Calculated properties

formula & space group & system & theory & remark & result \\
\hline
O-vacancy defect near the interface of an amorphous ZrO$_2$ film on amorphous Al$_2$O$_3$ & - & layer: amorphous Al$_2$O$_3$, distance from interface 1: 5.2 Å, bonded atoms: 3 Al & HISS & one site in one model; a metastable level in HSE06; the same calculation in HSE06 missed its lab check & (+1/0) charge transition level above the a-ZrO$_2$ VBM 2.97 eV \\
bulk LiF & Fm-3m & etch reaction LiF(s) + NH3(g) → Li(NH2)(g) + HF(g) & HSE06-D3(BJ)//r2SCAN+rVV10 & only r2SCAN+rVV10 has a lab check's verdict & energy change of the overall reaction per etched atom 4.74 eV \\
loss of one H atom from adsorbed CH$_2$CF$_2$ to the Ir(100) surface, leaving CHCF$_2$* and H* & - & - & harmonic transition-state theory on rev-vdW-DF2 & this method missed its lab check on barriers & log10(k$_f$/s⁻¹) at 200 °C 9.6; log10(k$_f$/s⁻¹) at 300 °C 10.2; log10(k$_f$/s⁻¹) at 400 °C 10.6; log10 of the reverse rate coefficient in s⁻¹ per surface site at 300 °C, for unit coverages of the reacting species 7.4; log10 of the probability of reaction per surface impingement from the gas at 300 °C 0.0 \\
Si & - & Pt$_{Si}$–Ga$_{Si}$ pair, charge 0, spin 1/2, about Cs symmetry, nucleus: Pt with 3 Si at 2.33 to 2.35 Å and 1 Ga at 2.50 Å, part of the defect and with the most spin & HSE06 & transition-metal guests' couplings missed their lab check; the orbital term is left out, and may be large & ¹⁹⁵Pt dipolar hyperfine constant A$_{dip}$ (A$_∥$ = A$_{iso}$ + 2A_dip) 278 MHz \\
reactant complex of the gas-phase abstraction Sc(MeCp)3 + CH3 → Sc(cyclo[C(CH2)CHCHCHCH])(MeCp)2 + CH4 & - & 2S+1 = 2 & ωB97X-D3(BJ) & - & C–H separation for the bond that undergoes scission in the reaction 1.10 Å; C–H Mayer BO (bond cleaved in the reaction) 0.94; distance between the C and H atoms that become bonded in the reaction 2.80 Å; C–H Mayer BO (bond made in the reaction) 0.00 \\
AlN(0001) after 6.0 HCl per nm² adsorb on a surface having three Al–OH and one Al–H$_2$O per four top-layer Al atoms & - & in-plane supercell area: 1.00 nm2 & r2SCAN+rVV10 & a rebuilt layer, which a real surface needn't reach; the polar slab has an unscreened field; the starting surface has a lower form & mean Bader charge of lifted surface O bonded to 1 H from the added atoms, before modification -1.43 e; mean Bader charge after the modification, lifted surface O bonded to 1 H of the added atoms -1.23 e \\
HF-mediated Ga–N bond scission in the GaN model cluster GaCl$_2$(H$_2$O)-NHGa(OH)$_2$(H$_2$O) in water & - & 3 additional explicit water molecules, 1 M etchant, pathway in which the metal first binds the incoming group & ωB97M-V/SMD//B3LYP-D4 & this method missed its lab check; the change with temperature is unreliable; the metal has fewer neighbors than in many solids, so may react far more easily than its film; the metal may hold too few waters; ωB97M-V's barriers on metals are below measured ones; forms with a further bridge, which can be much lower, were left out & overall free-energy barrier ΔG‡ (80 °C, largest climb from the reactants or any earlier minimum) 57.8 kJ/mol; log₁₀(k$_{TST}$/s⁻¹) per bond (80 °C, [etchant] = 1 M) 4.3 \\
bare α-Al2O3(0001) & - & reaction Ta(NMe2)5 → Ta(NMe2)4* + NMe2* (dissociative adsorption), 1.37 nm² cell & rev-vdW-DF2//r2SCAN+rVV10 & not checked against measurements & energy of adsorption of the unreacted species (exothermic taken as negative) -2.43 eV; ΔE$_{rxn}$ (separated reactants → product) -3.71 eV; ΔE from the isolated reactants to the product at the lowest-energy site found -3.92 eV \\
cubic BN (F-43m) with a 3.12% Si fraction on the N sublattice (2.7×10²¹ cm⁻³) & - & neutral dopant in a 3m configuration, repeated periodically, cell clamped at the dopant-free r2SCAN lattice, SO coupling ignored & LAK on r2SCAN geometries & not checked against measurements; another form is close in energy, and other methods may prefer it & projection of the CBM state onto Si 4.2 %; conduction band edge spin splitting (minority minus majority) 0.051 eV \\
bare Cu(110) substrate & - & ordered monolayer of the thiol C4H10S (R-SH → RS* + ½ H2, R = butyl), molecules packed at 5.58 per nm², 1 to a cell & BEEF-vdW on rev-vdW-DF2 geometries & not checked against measurements & φ (uncoated substrate) 4.65 eV \\
In on an Al site at the Σ5 (310)[001] symmetric tilt grain boundary of θ-phase CuAl$_2$ & - & area per solute atom of 0.91 nm² & RPBE & not checked against measurements & Rice-Wang change in work of separation per solute atom, solute at its most stable site on either fracture surface (negative if embrittling) -0.63 eV \\
amorphous In-Ga-Zn oxide (In:Ga:Zn = 2:1:2) & - & In atom (bonded to 6 O at 2.12 to 2.32 Å), defect-free, quenched sample 7 & HSE06 on r2SCAN geometries & such values missed their lab check, which had only other elements; a learned potential made the glass & C_Q(¹¹⁵In) 92 MHz \\
ZrSiO$_4$ & I4$_1$/amd, no. 141 & P$_{Si}$–P$_{Si}$ pair, charge +1, spin 1/2, about Cs symmetry, nucleus: O with 1 Si at 1.61 Å and 2 Zr at 2.19 to 2.21 Å, 2.21 Å from the atom with the most spin, mean of 2 alike & DD-PBE0 on HSE06 geometries & this charge is never the stable one; the sign means little, as η is near 1 & electric quadrupole interaction constant eQV_zz/h of O-17 2.91 MHz \\
the reaction Ru(CH2CHCHCH2)(PhEt)(g) + 2 CH3OH(g) → Ru(s) + 6 C2H4(g) + 2 CO(g) & - & PhEt: ethylbenzene & optB88-vdW//rev-vdW-DF2 & this method missed its lab check, putting depositions too far uphill & reaction energy (electronic) 3.83 eV; Gibbs reaction energy at 200 °C, all gases at 1 bar each -0.60 eV; Gibbs reaction energy at 300 °C, all gases at 1 bar each -1.42 eV; Gibbs reaction energy at 400 °C, all gases at 1 bar each -2.22 eV \\
TiC & Fm$\bar{3}$m, no. 225 & Sb$_{i}$ & PBEsol on r2SCAN geometries & not checked against measurements; it pushes an atom of C off its site & E$_{sol}$(Sb) vs. bulk Sb 9.05 eV \\
Ge3≡Ge• dangling bond near the GeO$_2$/Ge(001) interface & - & 1.5 Å into the Ge from interface 2, total charge 0, reaction: Ge• + HCl → Ge-Cl + H & r2SCAN+rVV10 & one path at one site in one model; the released atom ends up bonded, not free; an end point may not be fully relaxed; the path dips below its start; the reactants have a lower arrangement; not checked against measurements & reaction energy ΔE$_r$ (E$_{FS}$ − E$_{IS}$) 0.01 eV \\